Calculated properties

crystal  symmetry  case  theory  remark  log10 of the equilibrium concentration of dissolved Ar in atoms per host atom at 100 °C  log10 of the equilibrium concentration of dissolved Ar in atoms per host atom at 400 °C  log10 of the equilibrium concentration of dissolved Ar in atoms per host atom at 800 °C
TiSi₂  Cmcm  Arᵢ defect, argon pressure of 1 bar, provided no compound is formed  PBEsol on rescaled r²SCAN geometries  not checked against measurements; the lowest interstitial has a host atom off its site, which may take a high barrier to reach; the small cell strains the interstitial, raising its energy  -150.4  -86.5  -56.8